{"compound": "PtPb2", "space_group": "Fm-3m", "system": "(100) surface", "method": "r2SCAN", "surface energy per unit area [J/m^2]": 0.7}
{"compound": "Ba3OTe2", "space_group": "P4/nmm", "method": "r2SCAN", "cell volume per atom [Å³/atom]": 40}
{"compound": "NbMoB2", "space_group": "Amm2", "method": "r2SCAN", "bulk modulus B [GPa]": 297}
{"compound": "Ca3ZnTe4", "space_group": "P-43m", "method": "r2SCAN+rVV10", "shear elastic modulus [GPa]": 5, "Young's modulus [GPa]": 15}
{"compound": "Sr3Ga2P4", "space_group": "C2/c", "method": "Boltzmann equation in r2SCAN", "proportion of κ_L due to wave-like phonon tunnelling at 300 K (Boltzmann equation, r2SCAN) [%]": 7.48, "κ_L,max/κ_L,min at 300 K (r2SCAN, BTE)": 1.30, "300 K lattice thermal conductivity (LTC) in the lowest-κ direction from r2SCAN Boltzmann transport calculations [W m-1 K-1]": 1.98, "average phonon broadening relative to mode frequency at 300 K from the BTE with the r2SCAN functional [%]": 1.70, "average lattice thermal conductivity at 300 K (r2SCAN) [W m-1 K-1]": 2.35}
{"compound": "YAg", "space_group": "Pm-3m", "observed": "superconducting temperature 0.33 K (B2 (CsCl type))", "method": "isotropic Eliashberg theory in r2SCAN", "isotropic Migdal–Eliashberg critical temperature [K]": 0.0}
{"compound": "Y2GeSe", "space_group": "R-3m", "method": "r2SCAN", "λ⟨ω²⟩ (r2SCAN, with any SOC correction) [meV²]": 49, "ω_log (r2SCAN, with any SOC correction) [meV]": 17.9}
{"compound": "Cs3SCl", "space_group": "Pnma", "method": "r2SCAN", "heat of formation [eV/atom]": -1.6}
{"compound": "Tl3NbSe4", "space_group": "I-43m", "system": "start: r²SCAN", "method": "G0W0@r2SCAN", "lowest direct QP gap from one-shot GW starting from r2SCAN [eV]": 2.98, "minimum direct gap minus fundamental gap from G0W0 on top of r2SCAN [eV]": 0.00}
{"compound": "In2SnSe", "space_group": "I-42d", "method": "r2SCAN+rVV10", "remark": "without scattering by electrons", "r2SCAN-BTE κ_l ∥ a at 300 K [W m-1 K-1]": 4.07, "b-axis lattice thermal conductivity at 300 K from the Boltzmann transport equation with r2SCAN [W m-1 K-1]": 4.07, "c-axis lattice thermal conductivity at 300 K from the Boltzmann transport equation with r2SCAN [W m-1 K-1]": 3.72, "isotropic average of the lattice thermal conductivity tensor at 300 K without isotopic disorder (phonon Boltzmann equation, r2SCAN meta-GGA) [W m-1 K-1]": 3.98, "lattice contribution to the thermal conductivity at 300 K, maximized over direction (Boltzmann equation, r2SCAN functional) [W m-1 K-1]": 4.07}
{"compound": "Ba3La4O9", "space_group": "R3", "method": "r2SCAN", "shear elastic modulus [GPa]": 31, "Young's modulus [GPa]": 84}
{"compound": "BaCu2GeSe4", "space_group": "P3121", "method": "phonons at Γ and the response to a field (r2SCAN)", "ε_s (AMSET input)": 12.2, "ħω_po [meV]": 19}
{"compound": "alpha-CsSb", "method": "strained cells' levels (r2SCAN, without spin-orbit coupling)", "hole deformation potential [eV]": 0.9}
{"compound": "HfSnO4", "space_group": "P2/c", "method": "r2SCANh", "calculated smallest direct gap [eV]": 5.18, "ρ [g/cm^3]": 8.33, "signed distance to the hull of all other phases (positive above) [meV/atom]": 30}
{"compound": "CaPtGe3", "space_group": "I4mm", "method": "r2SCAN", "ρ [g/cm^3]": 7.59, "cohesive energy [eV/atom]": 4.47, "electronic density of states at the Fermi level N(E_F) [per eV per atom]": 0.285}
{"compound": "In2Ti2O7", "space_group": "C2/m", "method": "r2SCANh", "ε_s": 13}
{"compound": "Ho2Sc3Se6", "space_group": "C2/m", "method": "r2SCAN+rVV10", "ρ [g/cm^3]": 6.18, "signed distance to the hull of all other phases (positive above) [meV/atom]": 1, "electronic density of states at the Fermi level N(E_F) [per eV per atom]": 0.44}
{"compound": "Sc2Pt3Ga5", "space_group": "Cmc21", "method": "r2SCAN", "ρ [g/cm^3]": 10.09, "signed distance to the hull of all other phases (positive above) [meV/atom]": 18, "cohesive energy [eV/atom]": 4.83, "electronic density of states at the Fermi level N(E_F) [per eV per atom]": 0.39}
{"compound": "B1 NdSe", "observed": "resistivity 60 μΩ cm (NaCl type)", "method": "r2SCAN", "resistivity ρ at 300 K [μΩ-cm]": 31}
{"compound": "Sn7SiO16", "space_group": "Immm", "method": "r2SCAN", "shear elastic modulus [GPa]": 103, "Young's modulus [GPa]": 266}
{"compound": "Mg2ZrCu", "space_group": "P4/nmm", "method": "r2SCAN", "shear elastic modulus [GPa]": 41, "Young's modulus [GPa]": 100}
{"compound": "B20 RuGe", "system": "element: Ge", "method": "r2SCAN, harmonic", "square root of the one-axis MSD of germanium atoms at 298 K calculated with the r²SCAN functional [angstrom]": 0.0678}
{"compound": "Cr8O21", "space_group": "P1", "method": "HSE06", "calculated smallest direct gap [eV]": 2.62}
{"compound": "Ti3SiO", "space_group": "Cmcm", "system": "(130) face", "method": "r2SCAN", "surface energy per unit area [J/m^2]": 1.6}